Computed values

FeNi3 [Fmmm] / HSE / calculated electronic band gap 0.0 eV
Sr4CrFeO6 [C2/m] / HSE (remark: not the ground state; doubtful: the run may have ended in a false, metastable or unconverged electronic or spin state) / calculated electronic band gap 2.2 eV
Si3C2Ge [Cm], (010)-oriented surface, 9.3 Å film / HSE / calculated electronic band gap 0.0 eV
VW2GeSi5 [Fmm2], (100) surface, 6.8 Å film / PBEsol+DMFT / calculated electronic band gap 0.0 eV
NbCoNiAl [F-43m], (110)-oriented surface, 4.2 Å film / PBEsol+SOC / calculated electronic band gap 0.0 eV
RbKNaSb [P-3m1] / HISS / calculated electronic band gap 1.1 eV
Sc3Ni2Ga [P4/mmm], (101)-oriented surface, 12.0 Å film / HSE / calculated electronic band gap 0.0 eV
MgPb2Se3 [P-3m1], (10-10) surface, 3.6 Å film / HSE12 / calculated electronic band gap 1.8 eV
AgSnBi [I4mm], (110)-oriented surface, 11.9 Å film / HSE / calculated electronic band gap 0.0 eV
Cu2GeS2Se [Imm2] / HSE (remark: doubtful) / calculated electronic band gap 0.7 eV
WAlO4 [P2_1/c], (010)-oriented surface, 9.0 Å film / BEEF-vdW / calculated electronic band gap 0.0 eV
SrRu2Ge2 [Fddd], (010)-oriented surface, 7.8 Å film / r²SCAN / calculated electronic band gap 0.0 eV
Sr6SiGeO2 [Pmn2_1] / AM05 / calculated electronic band gap 0.3 eV
Mg2Pb3S4Se [R-3m], (11-20)-oriented surface, 8.0 Å film / HSEsol (remark: doubtful: the cells may differ in a second way, such as a distortion that only some of them made, so their differences needn't come from the stated change) / calculated electronic band gap 2.4 eV
PdAu4In [C2/m], (100)-oriented surface, 13.0 Å film / r²SCAN / calculated electronic band gap 0.0 eV
Ti2AlC [R3m], (11-20)-oriented surface, 7.6 Å film / HISS / calculated electronic band gap 0.0 eV; vs observed: bulk Ti2AlC (MAX phase, P63/mmc): band gap 0 eV (a metal, no gap)